{"compound": "orthorhombic lead tetraborate", "space_group": "Pmn21", "method": "PBEsol", "formation energy [eV/atom]": -2.33, "experiment": "formation enthalpy -2858 kJ/mol (298 K)"}
{"compound": "monoclinic GdNO5H2", "space_group": "P21", "method": "revPBE", "remark": "it relaxed far from the starting structure", "formation energy [eV/atom]": -1.34}
{"compound": "monoclinic CuHgSe2O6", "space_group": "P21/c", "method": "r2SCAN", "formation energy [eV/atom]": -0.75}
{"compound": "SrGe2", "space_group": "P-3m1", "method": "LAK", "formation energy [eV/atom]": -0.45}
{"compound": "cubic dipotassium telluride", "space_group": "Fm-3m", "method": "LAK", "formation energy [eV/atom]": -1.18}
{"compound": "cubic Laves phase V2Zr", "method": "vdW-DF-cx", "formation energy [eV/atom]": 0.04}
{"compound": "perovskite potassium trifluorozincate", "space_group": "Pm-3m", "method": "HSEsol", "formation energy [eV/atom]": -2.73}
{"compound": "rock-salt rubidium bromide", "method": "r2SCAN", "formation energy [eV/atom]": -1.99, "experiment": "formation enthalpy -394.6 kJ/mol (cubic, 298 K)"}
{"compound": "zinc-blende cuprous chloride", "method": "optB88-vdW", "formation energy [eV/atom]": -0.57, "experiment": "formation enthalpy -134.7 kJ/mol (zincblende, 298 K)"}
{"compound": "Pt5Se4", "space_group": "P21/c", "method": "PET-MAD (a learned potential that was trained on r2SCAN), at its own relaxed structure and not DFT's", "formation energy [eV/atom]": -0.37, "experiment": "formation enthalpy -241.67 kJ/mol"}
{"compound": "trigonal Zn2CaP2", "space_group": "P-3m1", "method": "MS2", "formation energy [eV/atom]": -0.70}
{"compound": "orthorhombic dinickel silicide", "space_group": "Pnma", "method": "r2SCAN+rVV10", "formation energy [eV/atom]": -0.54, "experiment": "formation enthalpy -139 kJ/mol"}